Simulation summary

Q: What does scalar-relativistic Hartree-Fock give for the isolated neutral Au–Bi diatomic system (lowest potential curve found, separated-atom asymptote set to zero) (remark: not checked against measurements; lacks spin-orbit coupling, which matters here)?
A: The pair potential V(r) at r = 2 Å is 4.796 eV, the pair potential V(r) at r = 2.2 Å is 1.282 eV and the pair potential V(r) at r = 2.4 Å is -0.113 eV.

Task: estimate the PBE0-D3(BJ)//ωB97X-D3(BJ) result for the gas-phase ion-pair formation e⁻ + TiCl3(OAc) → TiCl3⁻ + OAc⁺ (rearranged) + e⁻ (remark: not checked against measurements).
Answer: thermodynamic threshold (T = 0 K) 9.69 eV

Q: What does r²SCAN give for In-substituted wurtzite AlN (16.7% cation-site substitution) ((0001)-oriented film at +3% biaxial strain, single Al40In8N48 special quasirandom structure, monodomain) (remark: not checked against measurements)?
A: The second-order elastic constant C11 is 314 GPa, the second-order elastic constant C12 is 93 GPa, the second-order elastic constant C13 is 99 GPa, the second-order elastic constant C33 is 284 GPa and the second-order elastic constant C44 is 112 GPa.

Q: What does r²SCAN+rVV10 give for CF adsorbed on Cl-terminated Si(100)-(2×1) with one Cl per dimer atom (adsorbed without dissociation, 0.85/nm²) (remark: the gap nearly closes, so it's sensitive to the cell and method; at best metastable, as a reacted form is lower in r2SCAN+rVV10)?
A: The sum of the net atomic Bader charges over the adsorbate is -1.06 e, the ΔE_vac on adsorption is 0.09 eV and the adsorbate magnetic moment, Hirshfeld spin analysis, magnitude is 0.66 Bohr magnetons.

Q: What does PBEsol give for a 5-atom Sn cluster on bare β-Mo2N(001) (lowest heaped or upright form)?
A: The min. d(Sn–Sn), intracluster is 2.83 angstrom, the closest contact with a surface N atom is 2.49 angstrom, the net Bader charge of the cluster is -0.13 e, the cluster net spin magnetic moment from Hirshfeld analysis is 0.0 Bohr magnetons and the cluster–support adhesion energy, E_adh (gas-phase cluster fixed in the adsorbed geometry as reference, positive for binding) is 10.79 eV.

Task: estimate the DD-r²SCAN result for Sn on Ga's site next to interstitial F in InGaZnO4 in P2/m (with its cations ordered, in its lowest form at each charge) (remark: the supercell may bias an open shell's anisotropy; not checked against measurements).
Answer: lowest principal value of the force dipole tensor at defect charge q = +1, Fermi level at the top of the valence band (positive when it dilates the crystal) 19.7 eV, elastic dipole P_mid (intermediate eigenvalue, positive for outward expansion of the crystal), charge +1, EF = VBM 21.4 eV and maximum principal elastic dipole, charge +1, EF − E_VBM = 0 (positive for expansion) 24.4 eV

Task: estimate the r²SCAN + Boltzmann transport with a constant relaxation time result for SrCu2Ga in R-3m (r2SCAN-optimized geometry) (remark: this method missed its lab check on Hall coefficients for a constant mean free path; the mean Hall coefficient's sign depends on the scattering that is assumed; so anisotropic that a polycrystal's value can lie far from the mean).
Answer: low-field ordinary Hall constant at 295 K for a field applied along the a direction (positive if hole-like) 0.077 ×10⁻¹⁰ m³/C, low-field ordinary RH (295 K, H ∥ c) 1.40 ×10⁻¹⁰ m³/C and directional mean of the ordinary Hall coefficient for ωcτ ≪ 1 at 295 K (RH < 0 for electrons) 0.517 ×10⁻¹⁰ m³/C

Q: What does r²SCAN give for an Al-on-Si substitution in zircon-type HfSiO4 (defect charge of -1) (remark: such values missed their lab check)?
A: The initial-state O 1s core-level binding-energy shift relative to the perfect crystal, averaged over 4 atoms 1.7 Å from the defect center is -1.10 eV, the initial-state O 1s core-level binding-energy shift relative to the perfect crystal, averaged over 4 atoms 3.3 Å from the defect center is -0.31 eV and the initial-state O 1s core-level binding-energy shift relative to the perfect crystal, averaged over 5 atoms 3.5 Å from the defect center is -0.28 eV.

Task: estimate the r²SCAN+rVV10 result for the reaction P-O + HCl → P-Cl + H-O of one molecule with one P-O bond in phosphosilicate glass (PSG) with P:Si = 1:8 (Si32P4O74 model) (one typical site, bond length 1.57 Å, attacked P bound to 4 O, leaving O bound to 1 P and 1 Si with a bond angle of 134°, in the transition state) (remark: the glass is a bond-switching model).
Answer: atoms-in-molecules (AIM) charge on the P undergoing attack 3.33 e, Bader charge on the leaving O atom -1.42 e, net Bader charge on the reacting molecule's Cl -0.51 e and Bader charge on the transferred H atom 0.67 e

Q: What does RPBE ΔSCF on r²SCAN+rVV10 geometries give for a P atom (bonded to 3 H, and to Co of the surface) of intact adsorbed PH3 on bare CoSi2(111), ending in a Si-Co-Si trilayer (coverage 0.91 per nm²) (remark: its lab check passed, but had no case like this)?
A: The P 2p3/2 core-electron binding energy (CEBE) from EF on a scale anchored to one measured line is 130.75 eV.

Task: estimate the PBEsol on HSE06 geometries result for a vacancy of In in bixbyite In2O3 in Ia-3 (charge +1, spin 1, on the In site with 6 O at a mean 2.19 Å, about C1 symmetry, nucleus: In with 6 O at 2.07 to 2.29 Å, 2.29 Å from the atom with the most spin) (remark: a lower, rearranged state exists; the state is in doubt; the sign means little, as η is near 1).
Answer: e²Qq/h of ¹¹⁵In 144 MHz

Task: estimate the CCSD(T)//PBE0-D3(BJ) result for the gas-phase reaction GeCl3(hmds) → GeCl3 + hmds (hmds: bis(trimethylsilyl)amido) (remark: not checked against measurements).
Answer: ΔH_diss(298 K) of the bond 383.9 kJ mol⁻¹

Q: What does DD-PBE0 on HSE06 geometries give for interstitial O paired with an Al-on-Si substitution in β-Si3N4 (charge +1, spin 1, about C1 symmetry, nucleus: Si with 4 N at 1.71 to 1.78 Å, 1.78 Å from the atom with the most spin)?
A: The spin density integrated over the atom's Voronoi cell is -0.001 electrons.

Task: estimate the optB88-vdW//r²SCAN+rVV10 result for the reaction MoOF4 → MoF4* + O* on bare Ru(0001) (1.01 nm² cell) (remark: not checked against measurements; a structure isn't fully relaxed; its electronic state is in doubt).
Answer: final-state energy with products adsorbed, relative to reactants at infinite separation -1.67 eV

Q: What does RPBE on rescaled r²SCAN geometries give for a substrate-free layer, 0.63 nm thick, parallel to the (100) plane of Mo in Im-3m (thickness: 4 atomic layers, top-side adsorbate: ordered F at 10.1 atoms/nm², temperature: 300 K, transport direction: [011]) (remark: not checked against measurements)?
A: The width-normalized ballistic conductance is 6.22 G₀/nm, the Sharvin conductance per unit cross section GSh/A is 0.760 ×10¹⁵ S/m², the ballistic conductance per unit area relative to bulk is 0.650 and the relative conductivity σ/σ_bulk (constant-τ approximation, same τ for both) is 0.385.

Task: estimate the ωB97M-V/SMD//B3LYP-D4 result for the aqueous cleavage of the Si-N bond of Si(NH2)3-NH2 (a cluster model of silicon nitride) by HF (3 further explicit waters, etchant at 1 mol/L, associative path) (remark: this method missed its lab check; ωB97M-V's Si-N barriers are far below those from measured etch rates).
Answer: gas-phase electronic contribution to the activation free energy at 25 °C 19.5 kJ mol⁻¹, contribution of implicit solvation to the free energy of activation at 25 °C 13.9 kJ mol⁻¹, ZPE contribution to ΔG‡ at 25 °C -12.3 kJ mol⁻¹, thermal enthalpy contribution to the Gibbs free energy of activation at 25 °C 3.6 kJ mol⁻¹ and contribution of the entropy of activation to ΔG‡ at 25 °C (−TΔS‡) -8.2 kJ mol⁻¹